Computed values

crystal	space group	theory	density [g/cm³]	energy above competing phases [meV/atom]	cohesive energy [eV/atom]
CdAlPSe	R3m	r²SCAN	4.32	58	3.34